DFT results

Calculations on Mg$_2$OF$_2$ in R-3m with r2SCAN+rVV10 yield a ΔH$_f$ of -3.44 eV/atom.

With r2SCAN, we obtain for HfZr$_2$C in C222$_1$ a ΔH$_f$ of -0.45 eV/atom.

Calculations on Ta$_3$Mo$_2$C$_4$ in P-3m1 with r2SCAN yield a ΔH$_f$ of -0.47 eV/atom.

With r2SCAN, we obtain for Ta2MnFe3 in R-3m a ΔH$_f$ of -0.09 eV/atom.

Calculations on Zn$_3$AlCrN$_4$ in R3m with r2SCAN yield a ΔH$_f$ of -0.38 eV/atom.

With r2SCAN, we obtain for MoCo$_2$Pt in I-4m2 a ΔH$_f$ of -0.06 eV/atom.

Calculations on FeInHf$_2$O$_6$ in Pca2$_1$ with r2SCAN+U yield a ΔH$_f$ of -2.90 eV/atom.

Calculations on BiCrGeO5 in P21/c with r2SCAN+U+rVV10 yield a ΔH$_f$ of -1.92 eV/atom.

Calculations on Mo$_3$GaC$_2$ in P6$_3$/mmc (no spin) with r2SCAN yield a ΔH$_f$ of -0.10 eV/atom.

With r2SCAN, we obtain for Cu$_3$Si$_3$B$_2$ in P-1 a ΔH$_f$ of 0.07 eV/atom.

With r2SCAN+U+rVV10, we obtain for Fe2OCl4 in Cmc21 a ΔH$_f$ of -1.13 eV/atom.

With r2SCAN, we obtain for Rb2K2ZrPo4 in Pnma a ΔH$_f$ of -1.06 eV/atom.